Within optB88-vdW//rev-vdW-DF2, SiH₄(a) → SiH₃(a) + H(a) on the Ru(0001) surface with a preadsorbed fluorine density of 11.8 atoms/nm² (1.02 nm² cell) (remark: the same calculation in rev-vdW-DF2 missed its lab check on clean surfaces' barriers; the barrier may be too high, as the path starts above the reactants' lowest state; the layer rearranges into a higher form than its reference, and a lower one may exist; a lower path, on which other bonds change too, may exist; the barrier may be too low, as DFT didn't follow the whole path; any barrier to entering the layer is left out) is found to have an energy of the transition state relative to the gas-phase reactant of 0.06 eV.

Within r2SCAN+rVV10//rev-vdW-DF2, CH₃CH₂OH* dissociating to CH₂CH₂OH* + H* on Rh(111) at 2.5 Me-amd/nm² (1.57 nm² cell, Me-amd: N,N'-dimethylacetamidinate) (remark: the same calculation in rev-vdW-DF2 missed its lab check on clean surfaces' barriers; any barrier to entering the layer is left out; the slab's lower magnetic state isn't used) is found to have an energy of the transition state relative to the gas-phase reactant of -0.14 eV.